crystal & symmetry & functional & result \\
\hline
S5Sc6 (10-1) surface & C2/m, No. 12 & r²SCAN & r2SCAN-calculated energy of nondissociative adsorption of H2 -0.18 eV \\
τ-boride B6Ni21Sn2 (111) surface & - & r²SCAN & r2SCAN-calculated adsorption energy E_ads for H2O -0.69 eV \\